AM05 predicts that SrAg2GaGe [Imm2] (remark: doubtful: it includes the strain energy of another functional's geometry) has a formation energy from the elements of -0.31 eV per atom. hybrid DFT (HSE06) predicts that Cs$_5$F$_4$Br [C2/m] has a formation energy from the elements of -2.52 eV per atom. r2SCAN+SOC predicts that V3Ta2MoC6 [P4mm] has a formation energy from the elements of -0.50 eV per atom. DFT (LDA) predicts that Ba2Sr2SbBr5 [Immm] (remark: doubtful: it includes the strain energy of another functional's geometry) has a formation energy from the elements of -2.14 eV per atom. DFT (PBEsol) gives CdHg$_3$Sb$_4$As$_4$ [R3m] a formation energy from the elements of 0.09 eV per atom. hybrid DFT (HSE06) predicts that LaScPt$_2$Ga$_2$ [P-3m1] (remark: doubtful: it includes the strain energy of another functional's geometry) has a formation energy from the elements of -1.21 eV per atom. DFT (PBEsol) predicts that MgTi$_2$C [R3m] has a formation energy from the elements of -0.51 eV per atom. DFT (PBEsol) predicts that Ba$_2$SrWO$_6$ [C2/m] has a formation energy from the elements of -2.83 eV per atom.